Calculated properties

PBEsol predicts that Zr11N12 (space group P-3m1) has a formation energy of -1.81 eV/atom.
r2SCAN predicts that ThCo2Be3Al6 (space group P6/mmm) has a volume of 14.7 Å³/atom.
r2SCAN gives Ag<sub>2</sub>GeS<sub>4</sub>Zn (space group Pc) an electronic permittivity by r2SCAN of 6.32.
r2SCAN gives the (110) surface plane of CuSTbTe (space group P2<sub>1</sub>/c) (remark: 4f levels left out) an ionization potential of 4.72 eV.
r²SCAN+U predicts that the (010) surface plane of Co<sub>3</sub>CuLi<sub>4</sub>NaO<sub>12</sub>Si<sub>3</sub> (space group Pc) (on: cation) has an adsorption energy of CO on a metal or metalloid ion of -1.51 eV, an adsorption energy of H2O on a metal or metalloid ion of -0.76 eV and an adsorption energy of CO on a metal or metalloid ion less that of H2O of -0.75 eV.
r2SCAN predicts that BiK<sub>2</sub>NbO<sub>6</sub> (space group P23) has a formation energy of -1.99 eV/atom.
r2SCAN predicts that 2H-niobium disulphide (space group P6<sub>3</sub>/mmc) has a magnetic moment of 0.00 μB/atom.
r2SCAN predicts that Al<sub>2</sub>Ca<sub>2</sub>GeSi<sub>2</sub>Zn (space group P3m1) has a magnetic moment of 0.00 μB/atom.